DFT results

ωB97X-D3(BJ) predicts that gaseous IrCp(vtms)(CO)⁻ (doublet, anion of: carbonyl(cyclopentadienyl)(vinyltrimethylsilane)iridium) (remark: the ion is at best metastable) has a net Hirshfeld charge on the Ir atom of 0.12 e, a cyclopentadienyl Hirshfeld charge q(Cp) of -0.47 e, a Hirshfeld charge on the vinyltrimethylsilane ligand of -0.40 e, a total Hirshfeld charge of the carbon monoxide ligand of -0.25 e, an Ir Hirshfeld spin population of 0.48 and a cyclopentadienyl ligand spin population from Hirshfeld analysis of 0.31.